Computed values

LiCaRuGa3 (R3m), biaxial ε∥ = +0.75%, (0001) plane | HISS+SOC | calculated band gap: 0.00 eV
Sc2Se2Te (Immm) | PET-OMAD-S (machine-learned potential) | bulk modulus: 42 GPa
LiRhF4 (Cmmm), uniaxial strain ∥ [010]: +1.2% | HSE (remark: without LO-TO splitting) | highest zone-center phonon: 580 cm-1
Mo3Au2 (I4/mmm) | HSE12 | volume: 16.4 Å³/atom
BaAu2Ga2 (I4/mmm), +2.25% uniaxial strain along [001] | HSE12 | volume: 23.7 Å³/atom
TaNb2S2Se4 (P3m1) | HSE (remark: doubtful: it includes the strain energy of another functional's geometry) | formation energy: -0.98 eV/atom
AlRhF6 (R-3), uniaxial strain ∥ [1-100]: -1.5% | r²SCAN | energy relative to the unstrained cell: 0.568 meV/atom | uniaxial stress, positive in tension: -1.107 GPa
Ta5Mn (P4/mmm) | SevenNet-l3i5 (machine-learned potential) | volume: 17.1 Å³/atom
Ba2CaTe3 (P-3m1) | GGA-PBEsol | bulk modulus: 35 GPa
KAlSi (P-6m2) | LDA | calculated band gap: 0.22 eV
Cd7ZnSe8 (P3m1) | GGA-PBEsol | formation energy: -0.57 eV/atom
alpha-NSe, at p = 2 GPa | r2SCAN+D3(BJ) | calculated smallest direct gap: 1.940 eV
Ca2CuO3 (Immm), +1.5% uniaxial strain along [001] | HSE | density of states within about 0.2 eV of the Fermi level: 0.090 states/eV per atom | energy relative to the unstrained cell: 1.657 meV/atom | uniaxial stress, positive in tension: 2.791 GPa
ScHf4Cu (P4/mmm) | GGA-PBEsol | volume: 20.1 Å³/atom
Ca2Pt3Au (R-3m) | r²SCAN | density of states within about 0.2 eV of the Fermi level: 0.554 states/eV per atom
WNbZrSnS8 (P-1) | r²SCAN | lowest optical phonon at the zone centre (negative if imaginary): 48.30 cm⁻¹
RbSnP (R3m) | MACE-MPA-0 (machine-learned potential) | bulk modulus: 32 GPa
Ti4GaO2S (P-6m2) | GGA-PBEsol | calculated band gap: 0.00 eV
Cu3GeN (Pm-3m) | N12 | density of states within about 0.2 eV of the Fermi level: 0.423 states/eV per atom
Cd6S3Se2Te (P3m1) | GGA-PBEsol | calculated band gap: 0.00 eV
AlB2N2P (I-4m2) | PET-OMAD-S+D3(BJ) (machine-learned potential) | volume: 9.2 Å³/atom
BaSr8As6 (R-3) | LDA | calculated smallest direct gap: 0.788 eV
GaPS3Se (P1) | r²SCAN | static dielectric constant: 8.2
HfZrO4 (Pc) | vdW-DF3-opt2 | volume: 11.2 Å³/atom